First-principles data

| Crystal | Space group | System | Functional | Remark | Result |
|---|---|---|---|---|---|
| gas-phase reaction Mg(NH2)2 → Mg(NH2) + NH2 | - | - | a collision-limit estimate on ωB97M-V//PBE0-D3(BJ) | not checked against measurements | upper limit of log10 k∞ (k∞ in s⁻¹) at 200 °C -21.9; upper limit of log10 k∞ (k∞ in s⁻¹) at 300 °C -15.1; upper limit of log10 k∞ (k∞ in s⁻¹) at 400 °C -10.3 |
| a stack of α-In2Se3-type In2S3 (fourfold side down), α-In2Se3-type In2S3 (fourfold side up) and α-In2Se3-type In2S3 (fourfold side up) (bottom to top) in AbBcA BaCcB CbAaC stacking | - | sites lettered from the bottom, anions in capitals | rev-vdW-DF2 | not checked against measurements | a (constrained to the monolayer lattice constant a_ML) 3.891 Å |
| amorphous InZnO_x (In/Zn = 1/3) | - | Zn atom (neighbours O at 2.00, 2.00, 2.02 and 2.06 Å; H at 1.84 Å; nearest metal Zn at 2.85 Å; 1.84 Å from the defect) at interstitial H (charge 0; as H on metal; nearest metals Zn at 1.7 Å, Zn at 1.8 Å, Zn at 2.8 Å, Zn at 2.9 Å and In at 2.9 Å) | LAK on r2SCAN geometries | a learned potential made the glass; the structure isn't a minimum in HSE06; this form is never the stable one in HSE06 | N_s↑ − N_s↓ in the atom's PAW sphere -0.005 electrons; p-orbital spin population in the atom's PAW sphere 0.000 electrons; local d spin magnetization in the PAW sphere 0.047 electrons |
| clean (110) surface of molybdenum | - | MoO2Cl2 adsorbed on a full inhibitor layer of ethanol (bound by EtOH → C2H5O* + ½ H2; 5.9 per nm²), surface cell area 1.54 nm² | r2SCAN+rVV10 | not checked against measurements; it binds more strongly between the inhibitors; the adsorbed precursor is ionized, so this holds only at about one per cell | adsorption energy for molecular (undissociated) adsorption, negative if favorable -1.24 eV |
| borosilicate glass with four B to 15 Si (modelled as Si30B8O72) | - | one H2 molecule, at one cell's bottleneck, in a ring of 8 Si, 2 B and 10 O atoms, centred 2.05 Å from the nearest atom of the undisturbed glass, closest contact H to O 2.27 Å | rev-vdW-DF2 on r2SCAN+rVV10 geometries | not checked against measurements; the glass is a bond-switching model | E_TS − E_gas for permeation (TS: highest point of the easiest path through the glass, gas: free-gas reference state) 0.49 eV; percolation barrier for diffusion through the glass, measured from the deepest site 0.65 eV |
| (101) surface of α-cristobalite SiO₂ bearing 2.4 trimethylsiloxy and 2.4 OH groups per square nanometer | - | O atom (in O3; bonded to O, and to C of the surface; accepting an H bond from O) of reacted O3 (turned into CH3O3 (with CH3 from the slab, on Si)), adsorption density 0.61 nm⁻² | PBEsol ΔSCF on r2SCAN+rVV10 geometries | not checked against measurements; one of several forms of this termination; other products may be lower; less sure, as electrons probably drifted into a level that the hole pulls down | core-level O 1s binding-energy shift (relative to O bonded to 2 O in gaseous O3) -8.20 eV |
| clean RuAl(110) slab | - | surface Ru atom (bonded to 6 Al and 4 Ru, and to O of the adsorbate; 0.1 Å above the adsorbate-free surface's top heavy atom) beside intact adsorbed SOCl2, adsorption density 1.00 nm⁻² | RPBE ΔSCF on r2SCAN+rVV10 geometries | its lab check passed, but had no case like this; partly dissociated, with a bond stretched by over 18%; at best metastable, as a reacted form is lower | E_B(Ru 3d5/2) − E_B(substrate Ru 3d5/2) 0.20 eV |
| reaction MnCl(CO)₃(g) + e⁻ → Mn(CO)₃⁻(g) + Cl(g) | - | - | r2SCAN-D4//ωB97X-D3(BJ) | not checked against measurements; the double hybrid and the other functionals disagree; a ground state's spin is unsure | thermochemical onset at 0 K 2.69 eV |
| bond cleavage in Ta(NH₂)Cl₄* yielding Ta(NH)Cl₄* + H* on ε-TaN(101̄1) terminated by N atoms | - | - | harmonic transition-state theory on optB88-vdW//rev-vdW-DF2 | the same calculation in rev-vdW-DF2 missed its lab check on barriers; a bond is so stretched that an adsorbate may be little more than its pieces; a lower path, on which other bonds change too, may exist; the barrier may be far too high, as the path may not begin at the reactant's lowest pose | log₁₀ of the forward rate constant k_f (s⁻¹) at 200 °C -0.5; log₁₀ of the forward rate constant k_f (s⁻¹) at 300 °C 2.0; log₁₀ of the forward rate constant k_f (s⁻¹) at 400 °C 3.7; log10 of the site-normalized backward rate constant in s⁻¹ at unit coverages, 300 °C -10.2 |
| gaseous AlO2 | - | name: aluminium dioxide | B2GP-PLYP-D3(BJ)//ωB97X-D3(BJ) | not checked against measurements; a ground state's spin is unsure | AIE (cation rearranges) 10.25 eV |
| La₃Ta₂N₆ | I4/mmm, no. 139 | crystal structure from r2SCAN | r2SCAN+SOC + Boltzmann transport with a constant mean free path | the same calculation in r2SCAN missed its lab check; so anisotropic that a polycrystal's value can lie far from the mean; numerically unsure, as it hardly conducts in one direction | apparent Hall density at T = 295 K based on the magnitude of the average R_H 0.277 ×10²² cm⁻³ |
| gaseous SiH(SH) | - | name: hydrido(sulfanyl)silicon | ωB97M-V without VV10//ωB97X-D3(BJ) | not checked against measurements | mean electronic polarisability at zero frequency 8.27 Å3 |
| subsurface interstitial H under the Si-terminated PtSi(011) surface | - | axes b < a < c, 1.3 H atoms/nm², most stable site 2.37 to 4.73 Å deep | rev-vdW-DF2 | - | maximum host-atom displacement 0.42 Å; E_strain(host) 0.35 eV |
| RuF₅* + Si* -> RuF₄* + SiF* on Ru (0001) | - | - | optB88-vdW//rev-vdW-DF2 | this method puts whole depositions too far uphill | ΔE_r (each adsorbed species calculated separately) -1.66 eV |
| Ga₂O₃ (amorphous) | - | Ga atom (bonded to 5 O; 2.41 Å from the defect) at an O vacancy (charge 0; the missing O was bonded to 3 Ga; nearest metals Ga at 1.3 Å, Ga at 1.7 Å, Ga at 2.4 Å, Ga at 3.3 Å and Ga at 3.7 Å) | r²SCAN | such values missed their lab check; a learned potential made the glass | quadrupole interaction constant C_Q of the ⁷¹Ga nucleus 11.0 MHz; EFG tensor asymmetry 0.62 |
| aqueous deprotonation C₆H₈N₃O₂⁻ → C₆H₇N₃O₂²⁻ + H⁺ | - | ligand, in any protonation state: L-histidinate | r2SCAN-D4/SMD//B3LYP-D4 with no outer waters and a literature proton hydration energy | the same calculation in ωB97M-V/SMD missed its lab check; the method's mean absolute error on like measurements is 3.4 log units | −log K_a at 25 °C 18.6 |
| InGaZnO4 | P2/m | Fe on Ga's site, Ga and Zn ordered in rows, charge 0, spin 5/2, about Cs symmetry, nucleus: O with 1 Fe at 1.97 Å and 3 In at 2.20 to 2.23 Å, 1.97 Å from the atom with the most spin | HSE | - | isotropic hyperfine interaction with the oxygen-17 nucleus -12.7 MHz; ¹⁷O anisotropic hfi parameter (A∥ − a)/2 -2.28 MHz; nuclear quadrupole coupling constant of ¹⁷O -0.55 MHz; asymmetry parameter of the electric-field-gradient (EFG) tensor 0.25; net unpaired spin inside the atomic Voronoi polyhedron 0.125 electrons; N_s↑ − N_s↓ in the atom's PAW sphere 0.008 electrons |
| interstitial B at the Σ7 (321)[-111] symmetric tilt grain boundary in CsCl-type NiAl | - | minimum-energy interstitial configuration, one solute per 0.92 nm² | r²SCAN | not checked against measurements | ΔE_seg (bulk interstitial reference in NiAl, negative = segregation favored) -2.81 eV |
| Si–N scission by HF₂⁻(aq) in SiH₃-NHSiH₃ (H-rich nitride/polysilazane cluster model) | - | microsolvated by 3 extra waters, 1 mol/L etchant, associative route | r2SCAN-D4/SMD//B3LYP-D4 | this method missed its lab check; no saddle was found, so a constrained structure stands in for it | Gibbs free energy of TS2 (Si–N bond cleavage) relative to the separated reactants at 25 °C 5.1 kJ/mol |
| an isolated pair of neutral Ni and Kr atoms | - | lowest electronic state found, relative to the separate atoms | scalar-relativistic MP2 | not checked against measurements | interaction energy ΔE_int at 0.35 Å 4490.5 eV; interaction energy ΔE_int at 0.4 Å 3090.0 eV; interaction energy ΔE_int at 0.45 Å 2216.1 eV; interaction energy ΔE_int at 0.5 Å 1620.6 eV; interaction energy ΔE_int at 0.6 Å 904.4 eV; interaction energy ΔE_int at 0.7 Å 528.5 eV |
| gaseous Co(SiH3) | - | name: (silyl)cobalt | binary-encounter-Bethe (BEB) theory on Hartree-Fock orbitals with an ωB97M-V threshold | not checked against measurements; Hartree-Fock's electronic state may differ from DFT's | σ_max (total electron-impact ionization) 8.08 Å²; electron kinetic energy at the ionisation cross-section peak (E_peak) 58 eV |
| reaction SiF₃Br(g) + e⁻ → SiF₃(g) + Br⁻(g) | - | - | B2GP-PLYP-D3(BJ)//ωB97X-D3(BJ) | not checked against measurements | thermochemical onset at 0 K 0.94 eV |
| CoSi₂ (cobalt disilicide) | Fm3̄m, no. 225 | fluorite lattice, stretched by the same strain in all directions in the (111) plane, thickness free to change | r²SCAN | past the first instability in r2SCAN | ε_zz at ε_xx = ε_yy = 6% -3.5 %; ε_zz at ε_xx = ε_yy = 8% -4.3 %; ε_zz at ε_xx = ε_yy = 10% -5.0 %; ε_zz at ε_xx = ε_yy = 12% -5.5 %; ε_zz at ε_xx = ε_yy = 14% -5.8 %; ε_zz at ε_xx = ε_yy = 16% -6.3 % |
| pair of neutral Fe and Tc atoms in vacuum | - | lowest potential curve found, separated-atom asymptote set to zero | scalar-relativistic MP2 | not checked against measurements; less sure, as one determinant describes the pair poorly; far from CCSD(T), as second order isn't enough | interaction energy ΔE_int at 1.5 Å -1.604 eV; interaction energy ΔE_int at 1.8 Å -12.21 eV |
| one Re atom on a free-standing 1H-WSe₂ monolayer with a top-bottom Se vacancy pair at the closest possible separation | - | - | rev-vdW-DF2 on r2SCAN+rVV10 geometries | the same calculation in r2SCAN+rVV10 missed its lab check | energy change from an adatom on the pristine sheet to the most stable site -3.73 eV; energy relative to an adatom on the pristine sheet at the transition state for passing through -2.46 eV |
| gas-phase ion-pair formation e⁻ + ZrCp(NH2)2 → ZrCp(NH2)⁺ + NH2⁻ + e⁻ | - | - | B2GP-PLYP-D3(BJ)//ωB97X-D3(BJ) | not checked against measurements | thermochemical onset at 0 K 9.44 eV |
| Σ13 (320) twin boundary in B20 CoSi | - | - | GGA-PBEsol | not checked against measurements | interfacial energy of the grain boundary 1.497 J/m² |
| amorphous In-Ga-Zn-O (In:Ga:Zn = 4:2:3) | - | In atom (bonded to 5 O at 2.07 to 2.23 Å), no defects, quench #1 | HSE06 on r2SCAN geometries | such values missed their lab check, which had only other elements; a learned potential made the glass | ¹¹⁵In NQCC (C_Q) 199 MHz |
| clean Si(001)-2×1 | - | reaction Ga (adatom) + Si (top layer) → Ga (top layer) + Si (adatom) (an adatom's exchange into the top layer), 2.36 nm² cell | r2SCAN+rVV10 | not checked against measurements; a bare dimer is flat rather than buckled in some state | energy of the products relative to the reactants 0.57 eV; ΔE_rxn, product at the best site found 0.05 eV |
| clean GaAs(110) slab | - | C atom (bonded to 3 H and C) of intact adsorbed acetic acid, adsorption density 0.74 nm⁻² | HSE06 ΔSCF on r2SCAN+rVV10 geometries | its lab check passed, but had no case like this | C 1s binding energy (referenced to the vacuum level of the adsorbate-free surface, calibrated to one measured line) 290.91 eV |
| lanthanum-doped wurtzite GaN (8.33% of cation sites) | - | -3% biaxially strained (0001) film, disorder represented by a single Ga₄₄La₄N₄₈ SQS, concerted polarization flip through the flat-layered hexagonal structure | r2SCAN+rVV10 | not checked against measurements | energy barrier for polarization reversal 560.3 meV per formula unit; energy of the polarization-reversed state with respect to the starting state, for a fixed dopant arrangement 0.5 meV per formula unit; P_s = ΔP/2 along the c axis 139.8 μC cm⁻² |
| gas-phase ion-pair process e⁻ + AlCl(NH₂)₂ → AlCl(NH₂)⁺ + NH₂⁻ + e⁻ | - | - | B2GP-PLYP-D3(BJ)//ωB97X-D3(BJ) | not checked against measurements | thermochemical onset at 0 K 11.16 eV |